First-principles data

r2SCAN + T-matrix and Boltzmann transport gives a nitrogen substitutional on oxygen (N_O) in MgO (Fm-3m, No. 225) (charge state q = 0, spin S = 1/2) (remark: this method missed its lab check; leaves out scattering by the defect's spin or reorientation; the change in the bonds probably reaches beyond the atoms calculated) a lattice thermal conductivity at 300 K for a defect concentration of 1 × 10¹⁷ cm⁻³ of 53.8 W/m-K, a κL at 300 K with 1 × 10¹⁸ defects/cm³ of 53.6 W/m-K, a κph (T = 300 K, n_def = 1 × 10¹⁹ cm⁻³) of 52.3 W/m-K, a lattice thermal conductivity at 300 K for a defect concentration of 1 × 10²⁰ cm⁻³ of 44.2 W/m-K and a lattice thermal conductivity at 300 K for a defect concentration of 1 × 10²¹ cm⁻³ of 24.2 W/m-K.